LaRhAgGa2 (P4/nmm) / GGA-PBEsol / energy of formation: -0.6 eV/atom
VFePtPd (I-4m2, no. 119) / r²SCAN (remark: doubtful) / energy of formation: -0.3 eV/atom
In4Cu4BiSb3 (P-43m) / BEEF-vdW (remark: doubtful: it includes the strain energy of another functional's geometry) / energy of formation: 0.1 eV/atom
SiSO (I212121, no. 24) / revTPSS / energy of formation: -1.7 eV/atom
VSnSSe3 (Pm), sheet, 1 layer / SevenNet-l3i5 (machine-learned potential) (remark: doubtful: it includes the strain energy of another functional's geometry) / energy of formation: -0.5 eV/atom
Ba4Zn3AgPb4 (Imm2, no. 44) / SevenNet-l3i5 (machine-learned potential) / energy of formation: -0.4 eV/atom
Ba4Au2O (I4/mmm, no. 139) / r²SCAN / energy of formation: -1.2 eV/atom
Sc3RhAl3Si2 (P-62m, no. 189) / r2SCAN+rVV10 / energy of formation: -0.9 eV/atom
Ag2HgGeS2Te2 (C2, no. 5) / HSE / energy of formation: -0.2 eV/atom
Pt3PdS8 (R-3m, no. 166) / PET-MAD-S 1.6+D3(BJ) (machine-learned potential) / energy of formation: -0.5 eV/atom
Hf6CO2 (P-31m, no. 162) / SevenNet-0 (machine-learned potential) / energy of formation: -1.4 eV/atom
Sr2GaTe4 (P21/m, no. 11) / PET-OMAD-S (machine-learned potential) / energy of formation: -1.0 eV/atom